Simulation summary

Calculations on PbCaVO4 (lead calcium vanadium oxide) (No. 107) with PBE+U yield a magnetic moment per atom of 0.14 μB per atom. With PBE, we obtain for Co5Ag6Cu intermetallic (No. 156) (-1.2% (10-10) biaxial strain) a magnetic moment per atom of 0.73 μB per atom. With PBEsol, we obtain for Co3Cu2 intermetallic (No. 156) (+2% (0001) biaxial strain) a magnetic moment per atom of 0.97 μB per atom. With PBE, we obtain for HfVO4 (hafnium vanadium oxide) (No. 14) (fixed TiVO4 cell) a magnetic moment per atom of 0.17 μB per atom. Calculations on Hf3VS8 (hafnium vanadium sulfide) (No. 10) (-1% axial strain in the [010] direction) with PBE yield a magnetic moment per atom of 0.08 μB per atom. Calculations on CdV2P4O14 (No. 2) with PBEsol+U yield a magnetic moment per atom of 0.19 μB per atom. Calculations on HoRu2Ge2 (holmium ruthenium germanide) (No. 139) with PBEsol+U yield a magnetic moment per atom of 0.82 μB per atom. Calculations on Cs3FeF6 (Fm-3m) with PBE+U yield a magnetic moment per atom of 0.50 μB per atom.